{"formula": "BaGa2As2(1 1 0) surface", "sg": "P2/m", "xc": "r2SCAN", "E_surf [J/m2]": 0.54}
{"formula": "alpha-BiTaO4(0 1 0) surface", "xc": "r2SCAN+rVV10", "electron affinity (semilocal DFT) [eV]": 1.76, "ionisation energy I at the semilocal level [eV]": 5.38}
{"formula": "Cd5Te4S", "sg": "I-4", "xc": "r2SCAN", "electronic dielectric permittivity εel (r2SCAN meta-GGA)": 7.18}
{"formula": "Sc3AlTiGe3O14", "sg": "Cm", "case": "no spin", "xc": "r2SCAN", "computed Eg^dir [eV]": 2.75}
{"formula": "Ba3Sb2O", "sg": "Pbam", "case": "Sb monovacancy", "xc": "the study of a defect in HSE06 (with r2SCAN+rVV10's lattice and size correction)", "HSE06 energy separation between the deepest antimony vacancy level and the nearer band edge [eV]": 0.14, "HSE06 donor ionization energy [eV]": 0.14}
{"formula": "ThAu2Al2", "sg": "P4/nmm", "xc": "r2SCAN", "theoretical density [g cm⁻³]": 11.22, "energy relative to the most stable decomposition products [meV atom⁻¹]": -75, "atomization energy per atom [eV atom⁻¹]": 4.77, "N(EF) [per eV per atom]": 0.36}
{"formula": "Y5Ir3", "sg": "P4/ncc", "case": "(102) surface", "xc": "r2SCAN", "work function φ [eV]": 3.23}
{"formula": "Ti3SbN(1 3 1) surface", "sg": "Cmcm", "xc": "r2SCAN", "work function φ [eV]": 3.91}
{"formula": "Mg2GeO4", "sg": "Fd-3m", "xc": "r2SCAN", "theoretical density [g cm⁻³]": 4.39, "energy relative to the most stable decomposition products [meV atom⁻¹]": -18, "atomization energy per atom [eV atom⁻¹]": 5.23, "measured": "density = 4.389 g/cm³ (spinel, single crystal, 298 K)"}
{"formula": "Sc2MoO6", "sg": "P42/mnm", "xc": "r2SCAN", "B0 [GPa]": 196}
{"formula": "CuMgInTe3", "sg": "Cm", "xc": "the study of doping limits (r2SCAN, against HSE06's band edges)", "depth of the n-type pinning level below the bottom of the conduction band [eV]": 0.42, "E_pin(p-type) − E_VBM [eV]": 0.24, "larger of the doping-limit offsets EC − E_lim(n) and E_lim(p) − EV [eV]": 0.42}
{"formula": "TmPd6Bi(1 1 1) surface", "sg": "P4/mmm", "xc": "r2SCAN", "work function φ [eV]": 4.21}
{"formula": "Li4Ca3Si2N6(0 1 0) surface", "sg": "C2/m", "xc": "r2SCAN", "ionisation energy [eV]": 2.94}
{"formula": "Ca3UO6", "sg": "R-3", "xc": "HSE06", "computed Eg^dir [eV]": 4.24, "bandgap calculated with spin–orbit coupling (SOC) [eV]": 3.87, "theoretical density [g cm⁻³]": 4.96, "energy relative to the most stable decomposition products [meV atom⁻¹]": -48}
{"formula": "Ca4Al6O13(1 1 0) surface", "sg": "I-43m", "case": "atoms: as cut", "xc": "r2SCAN", "remark": "a learned potential puts a cut that couldn't be used 0.45 J/m² lower", "ionisation energy I at the semilocal level [eV]": 7.04, "electron affinity (semilocal DFT) [eV]": 2.52}
{"formula": "Cu2HgGeTeS3", "sg": "Cm", "xc": "r2SCAN", "mean atomic volume [Å^3/atom]": 21.9}